Within r2SCAN, OZr₃ (R-3c, no. 167) (uniaxial strain ε = +2.25% along [11-20]) is found to have a density of states within about 0.2 eV of the Fermi level of 0.400 states/eV per atom, an energy relative to the unstrained cell of 4.100 meV/atom and a uniaxial stress, positive in tension of 3.250 GPa.